DFT results

When MgIrAs$_{2}$Se$_{6}$ (P2$_{1}$/m) is calculated with r²SCAN+rVV10, the total magnetic moment per atom is 0.00 μB/atom. We ran r2SCAN on NaMgScWO$_{6}$ (P2$_{1}$) and found that its orientationally averaged coefficient of linear thermal expansion α$_{L}$ at 300 K from fully quasiharmonic r²SCAN calculations is 10.9 ppm/°C, its percentage of the positive CTE contribution offset by negative-Grüneisen modes at 300 K (r2SCAN) is 0.00 %, its minimum eigenvalue of the thermal expansion tensor at T = 300 K calculated with r2SCAN is 6.8 ppm/°C and its largest principal thermal expansion coefficient at 300 K calculated with r2SCAN is 13.9 ppm/°C.